{"compound": "thallium arsenic selenide (Tl₃AsSe₃)", "space_group": "R3m", "system": "P = 1 GPa", "method": "PBEsol", "remark": "doubtful: the gap is so narrow that the bands may be crossed or inverted", "calculated smallest valence-to-conduction band gap at the same k-point [eV]": 0.113, "measured": "Tl3AsSe3 (R3m) at ambient pressure: band gap = 1.3 eV"}
{"compound": "ordered Li₂Sn₀.₅Si₀.₅S₃", "space_group": "Cm", "method": "GW (G0W0@r2SCAN)", "calculated smallest valence-to-conduction band gap at the same k-point [eV]": 4.490}
{"compound": "TlCs₄I₄Cl", "space_group": "I4", "system": "uniaxial [100] strain of +1.6%", "method": "DD-RSH-CAM", "calculated smallest valence-to-conduction band gap at the same k-point [eV]": 6.194}
{"compound": "TiBaN₂", "space_group": "I-42d", "system": "P = 10 GPa", "method": "HSE06", "calculated smallest valence-to-conduction band gap at the same k-point [eV]": 2.849}
{"compound": "Nb2O2IBr3", "space_group": "P1", "system": "+3% uniaxial strain along [010], other dimensions held", "method": "mTASK", "calculated smallest valence-to-conduction band gap at the same k-point [eV]": 1.527}
{"compound": "alpha-RbN3", "space_group": "I4/mcm", "method": "HSE06", "calculated smallest valence-to-conduction band gap at the same k-point [eV]": 5.573}
{"compound": "BiCs₂OF₅", "space_group": "I4mm", "system": "in the Cs₂VOF₅ lattice", "method": "r2SCAN", "calculated smallest valence-to-conduction band gap at the same k-point [eV]": 2.264}
{"compound": "B1 magnesium oxide", "system": "uniaxial [110] strain of +0.8%", "method": "PBE0", "calculated smallest valence-to-conduction band gap at the same k-point [eV]": 7.150, "measured": "unstrained MgO (rocksalt, Fm-3m): band gap = 7.77 eV (300 K)"}